DFT results

LaPt₅ (P6/mmm) by PBEsol → enthalpy of formation -0.74 eV per atom
Ti₇CN₆ (R3̄m) by MACE-MPA-0 (machine-learned potential) → enthalpy of formation -1.66 eV per atom
orthorhombic tridymite (silicon(IV) oxide) (C222₁) by PBEsol → enthalpy of formation -2.88 eV per atom [observed: SiO2 (α-quartz, P3221): formation enthalpy = -910.7 kJ/mol (298 K)]
Ru2P (Pnma) by PBE (remark: doubtful: it includes the strain energy of another functional's geometry) → enthalpy of formation -0.39 eV per atom
ScGeSbTe₄ (R3m) by rSCAN (remark: doubtful: it includes the strain energy of another functional's geometry) → enthalpy of formation -0.33 eV per atom
Ca₂Mg₄As₃N (Cm) by PBE → enthalpy of formation -0.80 eV per atom
ordered In₀.₅Ga₀.₅Se (P3̄m1) by PBEsol+D3(BJ) (remark: doubtful: it includes the strain energy of another functional's geometry) → enthalpy of formation -0.45 eV per atom
GaAlInP₂As (Cm) by PBEsol → enthalpy of formation -0.34 eV per atom